Computed values

* GeCr$_{2}$VSeS$_{5}$ (No. 1): BEEF-vdW (remark: doubtful: it includes the strain energy of another functional's geometry) energy of mixing from GeCr2VSe6 and GeCr2VS6 in the R3 structure 9.735 meV/atom